First-principles data

According to r2SCAN+rVV10, the reaction SiH2Br2(g) → SiH2Br* + Br* (dissociative adsorption; SiH2Br goes to the Si rest atom and Br to the Si adatom) at an adatom and the nearest rest atom (bare Si and bare Si) on clean Si(111)-(2×2) with adatoms (in-plane supercell area 1.54 nm²) has a zero-point energy correction to the activation energy from the adsorbed state of -0.03 eV, a zero-point vibrational energy (ZPVE) correction to the TS energy, relative to the separated reactants of -0.02 eV, a zero-point energy correction to the adsorption energy before reaction of 0.01 eV and a zero-point correction to ΔE_rxn, from the separated reactants to the product of 0.03 eV.

At the r2SCAN+rVV10 level, the ligand transfer F* + CH3OH → OCH3* + HF, which hands OCH3 to a top Li atom (originally bonded to 5 F) on LiF (100) (1.18 nm² slab cell) (remark: not checked against measurements) shows a binding energy of the reactant on the surface before reaction (negative if bound) of -0.44 eV, an overall reaction energy, separated reactants to separated products of 1.02 eV, a reaction energy before product desorption, relative to the separated reactants of 0.53 eV and a reaction energy of the product desorption step of 0.49 eV.

At the HISS level, the Si_Ga–V_In complex in InGaZnO₄ (space group P2/m) (cation-ordered structure, In site coordinated by 6 O, average distance 2.19 Å, total magnetic moment 2 μB for q = 0 and 1 μB for q = -1) (remark: one charge is never the lowest (negative U); the same atoms are lower as another defect; this method missed its lab check) shows a (0/1-) thermodynamic transition level above the valence band edge of 1.60 eV and a (0/1-) thermodynamic transition level below the conduction band edge of 2.44 eV.

At the CCSD(T)//ωB97X-D3(BJ) level, the dissociation of WF₂Cl₄ into WFCl₄ and F in the gas phase (remark: not checked against measurements; some of this molecule's thresholds have a large triples correction) shows a bond cleavage energy at 0 K of 3.89 eV.

According to HSE06 hybrid DFT, a Ru_Al center in sapphire (Al₂O₃) (charge +1, spin 1, about C1 symmetry, nucleus: O with 3 Al at 1.86 to 2.02 Å and 1 Ru at 1.95 Å, 1.95 Å from the atom with the most spin) has an isotropic ¹⁷O HFCC of -2.72 MHz, a uniaxial hyperfine constant b of the oxygen-17 nucleus (A∥ = a + 2b) of 4.04 MHz, an integrated spin magnetization in the atom's Voronoi volume of 0.080 electrons, a l = 0 projected spin population in the atom's PAW sphere of 0.001 electrons and a net p-electron spin within the atom's projector augmented-wave sphere of 0.052 electrons.

At the rev-vdW-DF2 level, SiH₃N(CH₃)₂/N(CH₃)₂-covered tetragonal WSi₂(112) (Si-terminated, 4.0 N(CH₃)₂/nm²) (slab cell with a surface area of 1.24 nm²) (remark: this method missed its lab check on clean surfaces; it binds differently on the clean surface) shows a ΔE_ads relative to the clean surface (positive = weaker adsorption) of 0.94 eV.

According to RPBE-D3//r2SCAN+rVV10, acetylacetone (enol) adsorbed on bare rutile GeO2(110) (adsorbed without dissociation, 0.93/nm²) (remark: depends on the slab's thickness; at best metastable, as a reacted form is lower in r2SCAN+rVV10) has an adsorption energy (negative if bound) of -1.20 eV.

According to r2SCAN meta-GGA, an O atom (of a hydroxyl; neighbours Zn at 2.05 Å (which has 4 O), Zn at 2.13 Å (4 O), Zn at 2.47 Å (5 O); H at 0.965 Å; 0.97 Å from the defect) at interstitial H (charge -1; as a hydroxyl; nearest metals Zn at 2.4 Å, Zn at 2.6 Å, Zn at 2.7 Å, Zn at 2.7 Å and Zn at 2.7 Å) in amorphous Ga-Zn oxide (Ga:Zn = 1:5) (remark: not checked against measurements; a learned potential made the glass; metals trap two of the electrons, and in HSE06 such forms are almost never as stable as charge +1; includes a lasting rearrangement of the glass; without the cell's charged background, about 0.2 eV higher per unit of positive charge; with the core hole its sign may differ) has an O 1s binding energy shift in the initial-state approximation, relative to the O mean in the pristine film of 0.14 eV and an initial-state O 1s core-level shift (CLS) from the same atom's binding energy in the pristine structure of 0.41 eV.

According to rev-vdW-DF2, Co(CH3N(CH3)CH2CHN(CH3)CH3) adsorbed on Co/Si-terminated CoSi2(110) (remark: this method missed its lab check) has an E_f (vs. Co(s), CH₄(g), NH₃(g), H₂(g)) of 3.55 eV.

According to HSE06 hybrid DFT, the Be_Ga–F_O complex in β-Ga₂O₃ (space group C2/m) (charge +1, spin 1/2, on the Ga site with 4 O at a mean 1.84 Å and the O site with 3 Ga at a mean 1.91 Å, about C1 symmetry, nucleus: Ga with 4 O at 1.82 to 1.87 Å, 3.38 Å from the atom with the most spin) (remark: the isotropic part lacks core polarization) has a Fermi contact term for ⁶⁹Ga of -24.3 MHz and a dipolar hyperfine coupling T(⁶⁹Ga) (A∥ = A_iso + 2T) of 0.43 MHz.

According to ωB97M-V//ωB97X-D3(BJ), the gas-phase ligand exchange Ir(EtCp)(cod) + AlH3 → IrH(cod) + AlH2(EtCp) (cod: 1,5-cyclooctadiene) (remark: not checked against measurements) has a molar reaction enthalpy ΔrH at T = 298 K of 154.9 kJ/mol, a ΔrG(100 °C, 1 bar) of 133.3 kJ/mol, a ΔrG(200 °C, 1 bar) of 127.0 kJ/mol, a ΔrG(300 °C, 1 bar) of 120.5 kJ/mol and a ΔrG(400 °C, 1 bar) of 114.0 kJ/mol.

According to r2SCAN+rVV10, one Se atom on free-standing monolayer 1H-MoS2 with two S vacancies, one in each face and as close as they can be (remark: barely checked against measurements) has a binding energy at the most stable site (relative to the free atom, positive if bound) of 5.13 eV and an energy relative to an adatom on the pristine sheet, at its deepest site of -3.62 eV.

According to ωB97M-V//r2SCAN+rVV10, the reaction Zr(NMe2)2* + F* + HNMe2(g) → Zr(NMe2)3* + HF(g) at a top Zr atom (originally bonded to 6 F) on (1̄11) face of β-ZrF₄ (1.80 nm² slab cell) (remark: not checked against measurements; a state may be metastable) has a ligand-uptake reaction energy of 1.51 eV.

At the HSE06 hybrid DFT level, a Pd_Al center in Al₄Sb₃As (space group P4̄3m) (ordered phase of the alloy) (remark: spin-orbit coupling matters here, and is left out; less sure for a partly filled d or f shell) shows a (1+/0) thermodynamic transition level above the valence band edge of 0.21 eV, a (1+/0) thermodynamic transition level below the conduction band edge of 1.21 eV, a (0/1-) thermodynamic transition level above the valence band edge of 0.62 eV and a (0/1-) thermodynamic transition level below the conduction band edge of 0.80 eV.

At the optB88-vdW//rev-vdW-DF2 level, the ALD surface step CH₃OH* + I* → CH₃O* + HI* on Mo(110) with 5.3 nm⁻² of preadsorbed I (slab cell with a surface area of 1.12 nm²) (remark: not checked against measurements; the layer rearranges into a higher form than its reference, and a lower one may exist) shows an energy of reaction with all species adsorbed separately of 0.61 eV.

At the r2SCAN meta-GGA level, manganese substituting for aluminum at the coincidence interface of Al₃Sc(111) with Si-terminated zinc-blende (3C) SiC(111) (solute coverage 1 atom per 1.16 nm², 4:13 coincidence cell, 13.9° rotation, SiC strained 4.1% and 4.1%) (remark: not checked against measurements; an idealized interface, with no sites tried inside the SiC; the conductor would break within itself first; includes a transfer of charge that parted faces wouldn't have) shows an impurity segregation energy to the cleaved SiC face from substitutional solution in bulk Al₃Sc (negative favours segregation) of 0.76 eV.

According to r2SCAN meta-GGA, C_Si–H complex near the SiO₂/4H-SiC(112̄0) interface (6.8 Å on the 4H-SiC side of interface 1) (remark: one site in one model; not checked against measurements) has a H binding energy, interstitial reference 6.8 Å into the 4H-SiC (positive = bound), p-type limit with EF at the 4H-SiC VBM of 1.55 eV, a ΔEb (positive if bound) with respect to H_i 6.8 Å deep in the 4H-SiC, EF at midgap(4H-SiC) of 1.77 eV and a H trapping energy relative to the H interstitial 6.8 Å into 4H-SiC (positive = bound), EF = EC of 4H-SiC of 1.02 eV.

At the PW6B95-D3(BJ)//ωB97X-D3(BJ) level, the reactant complex of the gas-phase ligand exchange SiH2(CH2CH3)(N(CH3)2) + Zn(C2H5)2 → SiH(CH2CH3)2(N(CH3)2) + ZnH(C2H5) (singlet) (remark: not checked against measurements) shows a H(298 K) − ΣH(free reactants, 298 K) of -25.9 kJ/mol.

According to r2SCAN+rVV10 on rescaled PBEsol geometries, the step edge parallel to [12̄10] (vicinal tilt toward (101̄0)) between (101̄1) terraces of Co (space group P6₃/mmc) ((404̄3) vicinal slab, no reconstruction, step height 1 layer, terrace width 17.0 Å, short first interlayer spacing on the terrace, lowest-energy step-edge termination (PBEsol), minimum coordination number 8 at Co) (remark: this method missed its lab check; a single point with large forces left, so relaxing it would change the energy; depends on the convention for the terraces' area, here their perpendicular projection) has a ledge formation energy per edge repeat unit of 113 meV and a step line energy of 45.7 meV/Å.

According to r2SCAN meta-GGA, a freestanding 1.94-nm-thick (001)-oriented thin film of Al₃Zr (space group I4/mmm) (D0₂₃ structure, 13 atomic layers, Al-terminated on both faces with the cut 2.14 Å above the next Al/Zr layer, 300 K, current along [010], projected onto atomic spheres) has a fraction of the ballistic conductance carried by layer 1 from the top (Al) of 9.5 %, a fraction of the ballistic conductance carried by layer 2 from the top (Al) of 1.7 %, a fraction of the ballistic conductance carried by layer 3 from the top (Zr) of 17.0 %, a fraction of the ballistic conductance carried by layer 4 from the top (Al) of 4.0 %, a fraction of the ballistic conductance carried by layer 5 from the top (Zr) of 14.6 % and a fraction of the ballistic conductance carried by layer 6 from the top (Al) of 1.7 %.

At the r2SCAN+rVV10 level, one triplet O2 molecule in Si₄₄O₆₆ model of amorphous SiOₓ with x = 1.5 (at rest in the lowest-energy site of one cell, centered 2.83 Å from the nearest atom of the pristine glass, shortest O–O contact 2.88 Å) (remark: the glass is a bond-switching model; the search can miss sites where the gas takes an electron or reacts) shows a highest harmonic normal-mode frequency of the gas species with the glass network fixed of 1630 cm^-1, a harmonic wavenumber ν̃ of the 2nd highest guest mode in a rigid glass matrix of 140 cm^-1, a 3rd highest harmonic normal-mode frequency of the gas species with the glass network fixed of 120 cm^-1, a 4th highest guest harmonic frequency in the frozen-host approximation of 100 cm^-1, a 5th highest guest harmonic frequency in the frozen-host approximation of 90 cm^-1 and a 6th highest guest harmonic frequency in the frozen-host approximation of 50 cm^-1.

At the r2SCAN meta-GGA level, an O atom (bonded to 2 In and 1 Ga; 3.67 Å from the defect) at interstitial H (charge -1; as a hydroxyl; nearest metals Ga at 2.4 Å, In at 2.7 Å, In at 2.8 Å, Ga at 3.0 Å and Ga at 3.1 Å) in amorphous In-Ga mixed oxide with a molar In-to-Ga ratio of 1:1 (remark: not checked against measurements; a learned potential made the glass; it may ionize in a larger cell; metals trap two of the electrons, and in HSE06 such forms are almost never as stable as charge +1; without the cell's charged background, about 0.2 eV higher per unit of positive charge; with the core hole its sign may differ) shows an O 1s binding energy shift in the initial-state approximation, relative to the O mean in the pristine film of -0.05 eV and an initial-state O 1s core-level shift (CLS) from the same atom's binding energy in the pristine structure of 0.23 eV.

According to r2SCAN ΔSCF, the Bi_Ge–C_Ge complex in diamond-cubic Ge (at the measured lattice, charge +1, atom: C with 3 Ge at 2.08 Å and 1 Bi at 2.39 Å, part of the defect) (remark: such values missed their lab check; one k-point can split like atoms by about 0.3 eV) has an initial-state contribution to the C 1s core-level shift relative to substitutional C on the Ge site in charge state 0 of 0.31 eV.

At the HSE06 on r2SCAN geometries level, an O atom (neighbours Ga at 1.86 Å (which has 5 O), Zn at 1.89 Å (5 O), Zn at 1.90 Å (4 O); 3.94 Å from the defect) at an O vacancy (charge +2; the missing O was bonded to 3 In and 1 Zn; nearest metals Zn at 2.0 Å, In at 2.2 Å, In at 2.6 Å, Zn at 2.8 Å and In at 3.2 Å) in a-In–Ga–Zn–O with cation ratio In:Ga:Zn = 2:1:2 (remark: such values missed their lab check; a learned potential made the glass) shows a C_Q (e²qQ/h) of ¹⁷O of 4.68 MHz and an asymmetry ηQ of the quadrupole coupling tensor of 0.32.

At the PBEsol on HSE06 geometries level, a Nb_Zr center in monoclinic ZrO₂ (space group P2₁/c) (charge 0, spin 1/2, about C1 symmetry, nucleus: O with 2 Zr at 2.07 to 2.08 Å and 1 Nb at 2.08 Å, 2.08 Å from the atom with the most spin) (remark: the sign means little, as η is near 1) shows a ¹⁷O quadrupole coupling constant of 0.84 MHz.

According to GGA-PBEsol, N diffusion within the Σ5 symmetric tilt grain boundary with (210) boundary plane and [001] tilt axis in fcc Cu (remark: the same calculation in r2SCAN missed its lab check) has an energy of the segregated solute minus that at its most stable site in bulk Cu of -0.75 eV.

At the r2SCAN meta-GGA level, an O vacancy with added 2 H near the interface of SiO2 on Si(001) (model 3) (distance from interface 1 into the amorphous SiO₂: 5.6 Å) (remark: one site in one model; includes a wider rearrangement of the stack; not checked against measurements) shows an E(products) − E(reactants) for passivation by atom exchange with molecular H₂, with εF at silicon midgap of -1.23 eV.

According to r2SCAN+rVV10, layered hexagonal (held flat) AlN with Be on 12.5% of the cation sites and Zr on 12.5% of the cation sites (stress-free, one quasi-random Al36Be6Zr6N48 cell) has a volume per cation of 20.34 Å^3 and a c/a ratio of 1.298.

According to rev-vdW-DF2, SiH2Cl2 adsorbed on Si-terminated C54-TiSi2(111) precovered with 3.9 (Cp) per nm² (slab cell with a surface area of 1.82 nm²) (remark: the layer has a lower arrangement that the search missed) has a Cl–Si bond length in the adsorbate of 2.06 Å and a Si–H bond length in the adsorbate of 1.48 Å.

According to RPBE//rev-vdW-DF2, the AlCl₃* + CuCl* → AlCl₄* + Cu* reaction on η2-phase CuAl(001) (Al/Cu-terminated, b < c < a) (remark: this method puts whole depositions too far uphill) has an energy of reaction with all species adsorbed separately of 0.76 eV.

According to RPBE//rev-vdW-DF2, the reaction Cu(hfac)(cod)* → Cu(cyclo[CH2CH2CHCHCH2CHCHCH])(hfac)* + H* on Al-terminated θ-CuAl2(001) precovered with 3.8 C2H5 per nm² (1.83 nm² cell, cod: 1,5-cyclooctadiene, hfac: hexafluoroacetylacetonate) (remark: the layer rearranges into a higher form than its reference, and a lower one may exist; an adsorbed state may be short-lived; it may split as it lands; the surface itself rearranges; the reactant is unbound in this method, so this means little) has an activation energy from the adsorbed reactant of 1.43 eV.

At the r2SCAN+rVV10 level, lone Sc atom on a substrate-free pristine InSe single layer (adsorbed state, relaxed) (remark: this method missed its lab check) shows an out-of-plane distance from the centre plane of the sheet of 3.54 Å.